Pd on Cu's site in Cu [Fm-3m] was studied in RPBE + defect scattering theory, where its residual resistivity increase per at.% of defects, dilute limit equals 0.771 μΩ cm per at.%.
the reaction MoH2Cp2(g) + Si2H6(g) → MoSi2(s) + CpH(g) + 5/2 C2H2(g) + 7/2 H2(g) was studied in r²SCAN+rVV10//rev-vdW-DF2 (remark: this method missed its lab check, putting depositions too far uphill), where its reaction energy from total electronic energies equals 3.90 eV, its thermodynamic driving force as ΔG of reaction at 200 °C, each gas at 1 bar equals 0.33 eV, its thermodynamic driving force as ΔG of reaction at 300 °C, each gas at 1 bar equals -0.35 eV and its thermodynamic driving force as ΔG of reaction at 400 °C, each gas at 1 bar equals -1.03 eV.
the gas-phase ion-pair formation e⁻ + HfCl2I → HfCl2⁺ + I⁻ + e⁻ was studied in PBE0-D3(BJ)//ωB97X-D3(BJ) (remark: not checked against measurements), where its thermochemical onset at 0 K equals 8.19 eV.
Within PBEsol ΔSCF on r²SCAN+rVV10 geometries, a C atom (in a molecule with no bond to the surface; bonded to 3 F and C; one of 2 alike) of intact adsorbed hexafluoroacetylacetone (enol) on amorphous SiO2 with 4.1 Si-CH3 per nm² (coverage 0.69 per nm²) (remark: its lab check passed, but had no case like this; one small patch, and a learned potential made the glass; at best metastable, as a reacted form is lower) is found to have a C 1s binding energy (referenced to the vacuum level of the adsorbate-free surface, calibrated to one measured line) of 297.33 eV.
A W atom (in Cl4W; bonded to 4 Cl, and to Si and 2 Ni of the surface) of reacted WCl6 (split into Cl4W (on Ni and Si) and 2 × Cl (on Si)) on bare (010) surface of NiSi (space group Pnma, b < a and b < c) (adsorbate coverage of 0.89 per nm²) was studied in PBEsol ΔSCF on r²SCAN+rVV10 geometries (remark: not checked against measurements; the thin slab distorts; the surface is metastable, as it has a lower form; other products may be lower; less sure for a transition metal in a compound), where its tungsten 4f7/2 core-electron binding energy shift (ΔCEBE) from W bonded to 6 Cl in gaseous WCl6, after addition of the work function of the surface without adsorbate equals -5.69 eV.
the gas-phase dissociative ionization e⁻ + TiCpMe2 → TiMe2⁺ + Cp + 2 e⁻ was studied in r²SCAN-D4//ωB97X-D3(BJ) (remark: not checked against measurements), where its thermochemical onset at 0 K equals 10.69 eV.
Within r²SCAN+rVV10, a surface O atom (bonded to 2 Hf, and to C of the adsorbate; 0.6 Å below the adsorbate-free surface's top heavy atom) beside intact adsorbed hexafluorobutadiene on hydroxyl-covered monoclinic HfO2(-111) with OH densities of 2.3 nm⁻² (terminal) and 2.3 nm⁻² (bridging) (adsorbate coverage of 0.76 per nm²) (remark: a bond of the surface opens) is found to have a min. O-Hf bond distance of 2.13 Å, a longest O-Hf bond distance of 2.26 Å and a bond length between surface O and adsorbate C of 1.34 Å.
Within harmonic transition-state theory on r²SCAN+rVV10//rev-vdW-DF2, the surface reaction IrHCl2(ads) + H(ads) → IrCl2(ads) + H2(ads) on Ir(111) (remark: the same calculation in rev-vdW-DF2 missed its lab check on barriers; a bond is so stretched that an adsorbate may be little more than its pieces; only an estimate, as no saddle converged) is found to have a log10 of the backward rate constant in site⁻¹ s⁻¹ at 300 °C and unit coverages of 8.6.
Within r2SCAN, a Re substitutional on Ga (Re_Ga) in GaInO4Zn [P2/m, no. 10] (cation-ordered structure, total magnetic moment 2 μB for q = +2 and 3 μB for q = +1) (remark: one charge would lose its carrier to a band; from an extrapolated curve; such values missed their lab check) is found to have a Franck–Condon relaxation energy in charge state +1 after a vertical transition from charge state +2 of 1.16 eV and a mean number of phonons emitted (Huang–Rhys factor) on relaxing in charge state +1 from the charge +2 geometry of 43.
An In atom (neighbours O at 2.06, 2.08, 2.18 and 2.36 Å; H at 1.73 Å; nearest metal Zn at 2.93 Å; 1.73 Å from the defect) at an O vacancy holding two H (charge 0; as two H on metals; the missing O was bonded to 2 In and 1 Zn; nearest metals In at 2.0 Å, Zn at 2.3 Å, In at 2.4 Å, Ga at 2.8 Å and Ga at 3.4 Å) in amorphous In-Ga-Zn oxide (In:Ga:Zn = 3:2:1) was studied in LAK ΔSCF on r²SCAN geometries (remark: not checked against measurements; a learned potential made the glass), where its In 3d core-level binding energy shift relative to the In average in the defect-free film equals -0.13 eV.
an isolated N⁰–Fe⁰ atom pair (lowest-lying state found, unrestricted orbitals) was studied in scalar-relativistic r²SCAN, where its ⟨S²⟩ at 0.9 Å equals 0.75, its ⟨S²⟩ at 1 Å equals 0.75, its ⟨S²⟩ at 1.1 Å equals 0.75, its ⟨S²⟩ at 1.2 Å equals 0.75, its ⟨S²⟩ at 1.3 Å equals 3.77 and its ⟨S²⟩ at 1.4 Å equals 3.82.
Ag on C's site in WC [P-6m2] was studied in RPBE on r²SCAN geometries (remark: not checked against measurements), where its Ag impurity formation energy, referenced to bulk Ag and diamond equals 9.99 eV.